DFT results

compound  symmetry  system  method  remark  result  expt.
KCuCO3F  Pmc21, No. 26  -  r²SCAN  without LO-TO splitting  highest-frequency Γ mode without LO–TO splitting 1567 cm^-1  -
BiBa4AsO  I4mm, No. 107  -  r²SCAN  signs depend on the cell's orientation  second-order nonlinear coefficient d33 43.8 pm/V; second-order nonlinear coefficient d31 -16.9 pm/V  -
TiP-type HfAs  P63/mmc, No. 194  -  r²SCAN  -  formation energy from the elements -1.15 eV/atom  -
PdNi2O4  Cmmm, No. 65  temp. 600 K  r2SCAN+U  -  median v_g (heat carriers, lowest-κ direction) 2.8 km s⁻¹; τ_median of heat carriers along the axis of smallest κ 7.4 ps  -
VGdO4  I41/amd, No. 141  temp. 300 K  r²SCAN  -  median heat-carrier MFP 39 nm; median v_g of heat-carrying phonons 3.1 km s⁻¹; thermal-conductivity-weighted median phonon lifetime 11 ps  -
TaInO4  C2/m, No. 12  -  r²SCAN  -  √⟨u²⟩ per Cartesian component for In at 298 K 0.075 Å; √⟨u²⟩ per Cartesian component for Ta at 298 K 0.069 Å; √⟨u²⟩ per Cartesian component for O at 298 K 0.095 Å  -
PbBaSi2O6  Cmcm, No. 63  -  r²SCAN  -  formation energy from the elements -2.82 eV/atom  -
Sm3BO3S3  P-1, No. 2  temp. 300 K  r²SCAN  -  wavenumber below which modes carry 50% of the heat in a polycrystal with 100 nm grains 60 cm^-1; wavenumber below which modes carry 90% of the heat in a polycrystal with 100 nm grains 137 cm^-1  -
GaSO4F  C2/c, No. 15  -  r²SCAN  -  c_v at 298 K 0.624 kJ/(kg K)  -
TlNa3O2  Pnma, No. 62  -  r²SCAN  -  √⟨u²⟩ per Cartesian component for Na at 298 K 0.120 Å; √⟨u²⟩ per Cartesian component for Tl at 298 K 0.096 Å; √⟨u²⟩ per Cartesian component for O at 298 K 0.106 Å  -
NbBaO3  P63/mmc, No. 194  -  HSE06 with spin–orbit coupling  -  thermoelectric power of the undoped crystal at 600 K 188 μV/K; thermoelectric power of the undoped crystal at 900 K 119 μV/K  -
Ca3As2O8  R-3m, No. 166  electron transport  HSE06 with spin–orbit coupling  -  thermoelectric power at 900 K and a carrier density of 1e+18 cm⁻³ -528 μV/K; thermoelectric power at 900 K and a carrier density of 1e+19 cm⁻³ -332 μV/K; thermoelectric power at 900 K and a carrier density of 1e+20 cm⁻³ -151 μV/K  -
PrBr3  P63/m, No. 176  electron transport  HSE  -  thermoelectric power at 600 K and a carrier density of 1e+18 cm⁻³ -623 μV/K; thermoelectric power at 600 K and a carrier density of 1e+19 cm⁻³ -426 μV/K; thermoelectric power at 600 K and a carrier density of 1e+20 cm⁻³ -241 μV/K; thermoelectric power at 600 K and a carrier density of 1e+21 cm⁻³ -125 μV/K  -
PbFCl-type CaHCl  P4/nmm  at 300 K  r²SCAN  -  cubic anharmonic force as a percentage of the harmonic force at classical thermal displacements 18; Γ_4ph as a percentage of Γ_total for heat-carrying phonons 20; percentage of lattice thermal conductivity from wave-like tunnelling 4  -
calcium ferrite-type MgAl2O4  Pnma  at 300 K  r²SCAN  -  lattice thermal conductivity 9.7 W/(m K); κ_lat without phonon-isotope scattering 9.7 W/(m K); lattice contribution to the thermal conductivity with 100 nm grains 7.8 W/(m K); thermal diffusivity of the lattice 3.0 mm²/s; C_V per unit volume 3.26 MJ/(m³ K); anharmonic phonon linewidth as a percentage of phonon frequency (weighted by heat capacity) 1.9  MgAl2O4 (Fd-3m): thermal conductivity 15 W/(m K) (ceramic)
alpha-SnS  Pnma  holes  r2SCAN with spin–orbit coupling  The undoped crystal's own electrons and holes change the coefficient by 10 μV/K or more up to 10¹⁸ per cm³ at 900 K, and the second set's often at heavier doping and lower temperature too. Those values hang on the gap, and on giving electrons and holes the same relaxation time. r2SCAN usually makes a gap too narrow. HSE06 gives these bands a gap of 1.17 eV  thermoelectric power at 300 K and a carrier density of 1e+18 cm⁻³ 506 μV/K; thermoelectric power at 300 K and a carrier density of 1e+19 cm⁻³ 311 μV/K; thermoelectric power at 300 K and a carrier density of 1e+20 cm⁻³ 137 μV/K; thermoelectric power at 300 K and a carrier density of 1e+21 cm⁻³ 34 μV/K  -